Calculated properties

LAK predicts that GeC (space group R3m) has a calculated direct band gap of 4.038 eV.
CAM-B3LYP predicts that AlBAs2 (space group R3m) (-1% uniaxial strain along [1-100]) has a calculated direct band gap of 4.498 eV, an elastic strain energy of 1.427 meV/atom and a tension-positive uniaxial stress of -1.741 GPa.
N12 predicts that Ba1 Na2 P2 Sr1 (space group P$\bar{4}$m2, No. 115) has a calculated direct band gap of 1.404 eV.
M06-SX gives Al1 Ga2 N1 O7 (space group Cm, No. 8) a calculated direct band gap of 4.916 eV.